First-principles data

tetragonal In2 Sb1 Te1 (space group P4/mmm), (110) slab, 12.2 Å film
functional: r2SCAN+D4
remark: doubtful: it includes the strain energy of another functional's geometry
surface energy: 0.38 J m-2

orthorhombic Cu2 Ni1 Sc3 (space group Cmmm), (010) slab, 6.7 Å film
functional: GGA-PBEsol
surface energy: 1.47 J m-2